Simulation summary

With LDA, we obtain for a nanosheet of Ge2Te3 (space group P-31m, trigonal) (2-layer-thick film) an electron work function of 5.18 eV. Calculations on the (1 1 0) PtAg3Zn4 surface (space group P4/mmm, tetragonal) (film 6.1 angstroms in thickness) with PBEsol yield an electron work function of 4.57 eV. Calculations on the (1 1 0) ordered Mg0.5Zn0.5La surface (space group P4/mmm, tetragonal) (film 10.7 angstroms in thickness) with r2SCAN yield an electron work function of 2.85 eV. Calculations on the (1 0 0) SrRhSn surface (space group P4/nmm, tetragonal) (film 11.2 angstroms in thickness) with MS-PBEl yield an electron work function of 2.97 eV. Calculations on a (0001) film of MgFe6Ge4 (about 13 Å thick (on the ordered crystal's own axes), with Si for the outermost Ge) with PBEsol yield an electron work function of 4.97 eV. With HSE06, we obtain for the (1 0 0) Ag5Sn surface (space group C2/m, monoclinic) (film 9.5 angstroms in thickness) an electron work function of 4.44 eV. Calculations on the (0 1 0) TiCo surface (space group Pnma, orthorhombic) (film 10.2 angstroms in thickness) with HSE06 yield an electron work function of 4.54 eV. Calculations on the (0 0 1) Au5Ag2 surface (space group C2/c, monoclinic) (film 11.2 angstroms in thickness) with HSE06 yield an electron work function of 4.62 eV. Calculations on a thin (001)-oriented layer of Pd2Au4In3 (about 8 Å thick, orientation given in the ordered crystal's axes, with gallium in place of the outermost indium) with WC yield an electron work function of 4.75 eV. With HSE06, we obtain for the (0 0 1) MnTe2 surface (space group Pa-3, cubic) (film 12.6 angstroms in thickness) (remark: doubtful: this k-mesh is coarse for a metal) an electron work function of 4.56 eV. Calculations on a thin (010)-oriented layer of PtCoGe (film thickness ~9 Å, plane indexed on the ordered lattice) with MS-PBEl yield an electron work function of 4.90 eV. Calculations on the (110) surface of BeSiSb2 (space group I-42d) (6.1 Å film) with HSE06 (remark: doubtful) yield an electron work function of 5.08 eV.